With r2SCAN+rVV10 shifted to the HSE06 gap, we obtain for C4H7ON (space group P-1) an onset of direct absorption at 1 per μm of 6.45 eV, a theoretical onset above band gap of 0.05 eV, an onset of direct absorption at 10 per μm of 6.50 eV, a direct absorption at 589 nm of 0.00 per μm and an efficiency of an ideal solar cell 0.5 μm thick by direct absorption of 0.0 %.

With r2SCAN, we obtain for tetragonal Y2Au3InAl4 (space group P-4m2) a states at the Fermi level per eV per atom of its element (Y 4d) of 0.61, a states at the Fermi level per eV per atom of its element (Au 5d) of 0.071, a states at the Fermi level per eV per atom of its element (In 5s) of 0.031, a states at the Fermi level per eV per atom of its element (In 5p) of 0.19 and a states at the Fermi level per eV per atom of its element (Al 3p) of 0.25.

Calculations on tetragonal Y2Pd3AlGe4 (space group P-4m2) with r2SCAN yield an electrons per atom (filled shells, Ge 4s) of 1.3, a band centre from the Fermi level (filled shells, Ge 4s) of -9.17 eV, an electrons per atom (filled shells, Ge 4p) of 2.9 and a band centre from the Fermi level (filled shells, Ge 4p) of -3.62 eV.

Calculations on monoclinic TiVZn (space group P21/m) with r2SCAN yield an electrons per atom (filled shells, Ti 3d) of 3.1, a band centre from the Fermi level (filled shells, Ti 3d) of -1.53 eV, an electrons per atom (filled shells, V 3d) of 4.0, a band centre from the Fermi level (filled shells, V 3d) of -1.50 eV, an electrons per atom (filled shells, Zn 3d) of 9.9 and a band centre from the Fermi level (filled shells, Zn 3d) of -7.31 eV.

With r2SCAN, we obtain for orthorhombic Sr3In8 (space group Immm) a density of 5.80 g/cm³.

Calculations on tetragonal LaPd2SnSb (space group P4/nmm) with r2SCAN yield a formation energy of -1.0 eV per atom.

With r2SCAN+rVV10 shifted to the HSE06 gap, we obtain for trigonal NaPuCl6 (space group P-31m) a refractive index at 589 nm (across c) of 2.01 and a refractive index at 589 nm (along c) of 2.20.

Calculations on monoclinic Cs2NaAsO4 (space group P21/m) with r2SCAN + spin-orbit coupling yield a valence spin splitting of 0.00 meV, a valence spin splitting coefficient α of 0.00 eV Å, a conduction spin splitting of 0.00 meV and a conduction spin splitting coefficient α of 0.00 eV Å.

Calculations on La4Mn2As5 (space group P-3m1) with r2SCAN + spin-orbit coupling yield a magnetic anisotropy constant of -0.23 MJ/m³ and a magnetic anisotropy energy of -0.21 meV per magnetic atom.

With r2SCAN+rVV10, we obtain for monoclinic BaSiSe3 (space group P21/c) a volume of 33 Å³ per atom.

Calculations on orthorhombic Na2Au2Zn (space group Immm) with r2SCAN yield a nearest neighbours (Au–Zn) of 2.59 Å and a nearest neighbours (Na–Au) of 3.08 Å.

Calculations on rhombohedral BaSrCuZn (space group R3m) with r2SCAN+rVV10 yield a unscreened plasma energy of free electrons of 3.60 eV, a least unscreened plasma energy over polarisations of 3.26 eV, a lowest plasmon of 6.74 eV, a plasmonic quality −ε1/ε2 at 633 nm of 1.7, a sunlight absorbed by an opaque piece of 32 % and a daylight through a 10 nm film of 50 %.